Computed values

Within r2SCAN+U+rVV10, Fe7Sb10O18Cl8 (P-1) is found to have a C45 of -7.5 GPa, a C46 of 5.7 GPa and a C56 of -7.7 GPa.
Within r2SCAN, Rh3CuAl4 (Pmmm, #47) is found to have a C44 of 15.2 GPa, a C55 of 117 GPa and a C66 of 121 GPa.
YPSe2S2 (P-1, #2) was studied in r2SCAN+rVV10, where its C11 equals 74.9 GPa, its C12 equals 16.7 GPa, its C13 equals 17.4 GPa, its C22 equals 62.8 GPa, its C23 equals 10.9 GPa and its C33 equals 25.1 GPa.
MnFeCo6 (Amm2) was studied in r2SCAN, where its C44 equals 149 GPa, its C55 equals 65.7 GPa and its C66 equals 151 GPa.
Within r2SCAN, Rb2Na4P6O18·6H2O (P-1, #2) is found to have a C24 of 2.4 GPa, a C25 of -3.1 GPa, a C26 of -0.1 GPa, a C34 of -1.8 GPa, a C35 of -2.8 GPa and a C36 of -4.7 GPa.
Within r2SCAN, Y2Te4SO14 (P-1, #2) is found to have a C24 of 7.2 GPa, a C25 of 4.1 GPa, a C26 of -0.3 GPa, a C34 of 15.4 GPa, a C35 of 5.4 GPa and a C36 of 5.1 GPa.
copper(II) niobate (CuNb2O6) (P-1, #2) was studied in r2SCAN, where its C24 equals -16.4 GPa, its C25 equals -27.2 GPa, its C26 equals 9.7 GPa, its C34 equals 2.8 GPa, its C35 equals -39.7 GPa and its C36 equals 3.7 GPa.
Y6Bi2As3Te (C2/m, #12) was studied in r2SCAN+rVV10, where its C11 equals 166 GPa, its C12 equals 24.9 GPa, its C13 equals 28.8 GPa, its C22 equals 132 GPa, its C23 equals 61.7 GPa and its C33 equals 129 GPa.
Cu2AuZn2 (C2/m, #12) was studied in r2SCAN, where its C46 equals -5.8 GPa.
Y4N2Se2S (C2/m) was studied in r2SCAN, where its C11 equals 136 GPa, its C12 equals 58.1 GPa, its C13 equals 43.3 GPa, its C22 equals 163 GPa, its C23 equals 42.0 GPa and its C33 equals 130 GPa.
Within r2SCAN, V3Ni4Si4 (Immm) is found to have a C44 of 82.7 GPa, a C55 of 97.2 GPa and a C66 of 120 GPa.
Within r2SCAN, Y2PdZn2 (C2/m, #12) is found to have a C46 of 10.4 GPa.
Within r2SCAN+U, SrNiIrO6 (P312) is found to have a C11 of 220 GPa, a C12 of 101 GPa, a C13 of 70.4 GPa, a C33 of 130 GPa, a C44 of 43.7 GPa and a C15 of -17.0 GPa.
Within r2SCAN, CaNi3Ga2 (P6/mmm, #191) is found to have a C11 of 190 GPa, a C12 of 61.8 GPa, a C13 of 86.4 GPa, a C33 of 256 GPa and a C44 of 73.5 GPa.
Within r2SCAN+rVV10, La2MnSnSe5 (Cmc2_1, #36) is found to have a C44 of 19.2 GPa, a C55 of 44.8 GPa and a C66 of 20.8 GPa.
Within r2SCAN, boralsilite (Al16Si2B6O37) is found to have a C44 of 109 GPa, a C55 of 98.7 GPa, a C66 of 102 GPa, a C15 of -5.2 GPa, a C25 of 17.4 GPa and a C35 of 8.9 GPa.
Within r2SCAN, La2WO6 (P212121) is found to have a C44 of 42.0 GPa, a C55 of 48.0 GPa and a C66 of 55.6 GPa.
Within r2SCAN, Pd3PtSi4 (Pm, #6) is found to have a C44 of 86.8 GPa, a C55 of 102 GPa, a C66 of 77.7 GPa, a C15 of 0.6 GPa, a C25 of 1.9 GPa and a C35 of 1.0 GPa.
Within r2SCAN, Ca2Pd4SnSb3 (P-4m2, #115) is found to have a C11 of 104 GPa, a C12 of 64.4 GPa, a C13 of 79.8 GPa, a C33 of 128 GPa, a C44 of 13.4 GPa and a C66 of 21.2 GPa.
Within r2SCAN, Mg2PdBi2 (Ibam, #72) is found to have a C44 of 17.2 GPa, a C55 of 11.5 GPa and a C66 of 12.5 GPa.
Within r2SCAN+U, M-type hexaferrite strontium ferrite is found to have a C11 of 305 GPa, a C12 of 158 GPa, a C13 of 114 GPa, a C33 of 271 GPa and a C44 of 69.7 GPa.
Sr3P6O6N8 (P-3) was studied in r2SCAN, where its C11 equals 220 GPa, its C12 equals 74.2 GPa, its C13 equals 36.9 GPa, its C33 equals 150 GPa, its C44 equals 46.4 GPa and its C14 equals 19.9 GPa.
Cu2HgSiSe2S2 (Fmm2, #42) was studied in r2SCAN, where its C44 equals 34.7 GPa, its C55 equals 35.4 GPa and its C66 equals 17.4 GPa.
Within r2SCAN, Ba2Sr6PdPt (Fm-3m, #225) is found to have a C11 of 37.6 GPa, a C12 of 11.3 GPa and a C44 of 10.1 GPa.